BiPb2TaO6 (space group Fm-3m) was studied in RPBE (remark: doubtful: it includes the strain energy of another functional's geometry), where its E_form equals -1.50 eV atom⁻¹. RuPtCo4Si6 (space group I-42m) was studied in PBE (remark: doubtful: it includes the strain energy of another functional's geometry), where its E_form equals -0.26 eV atom⁻¹. Within LAK, La2Ni2I (space group P-6m2) (remark: doubtful: it includes the strain energy of another functional's geometry) is found to have an E_form of -0.72 eV atom⁻¹. Pt3Ni3Ge2Si (space group Pm) was studied in r2SCAN (remark: doubtful: it includes the strain energy of another functional's geometry), where its E_form equals -0.42 eV atom⁻¹. Within LDA, HfZr2CN2 (space group C2/c) (remark: doubtful: it includes the strain energy of another functional's geometry) is found to have an E_form of -1.99 eV atom⁻¹. IrCo2NiAl4 (space group Pmm2) was studied in r2SCAN (remark: doubtful: it includes the strain energy of another functional's geometry), where its E_form equals -0.72 eV atom⁻¹. Within r2SCAN, InH2F (space group P4/mmm) is found to have an E_form of -0.73 eV atom⁻¹. Within PBEsol, InBiS2 (space group P-6m2) is found to have an E_form of -0.12 eV atom⁻¹. Within PBE, BiPd (space group P2_1/c) is found to have an E_form of -0.29 eV atom⁻¹. Within r2SCAN, Ca2SrPBi (space group P4/mmm) (remark: doubtful: it includes the strain energy of another functional's geometry) is found to have an E_form of -1.09 eV atom⁻¹. Within PBEsol, Y3ScGa2N6 (space group Pmmm) is found to have an E_form of -1.16 eV atom⁻¹. PtAgCu2 (space group Pmm2) was studied in LDA (remark: doubtful: it includes the strain energy of another functional's geometry), where its E_form equals 0.03 eV atom⁻¹.